DFT results

Compound & System & Theory & Remark & Most stable defect charge state with the Fermi energy at the valence-band maximum of GaAs [e] & q (E$_F$ at GaAs CBM) [e] \\
\hline
As-vacancy defect close to the Al$_2$O$_3$-on-GaAs(001) interface (GaAs termination: Ga) & 7.6 Å into the GaAs from interface 1, the upper cation-terminated (001) face of GaAs against Al2O3, at a site bonded to 4 Ga & r2SCAN & one site in one model; shallow levels aren't counted; the defect moves or rebonds away from this site & 1 & -3 \\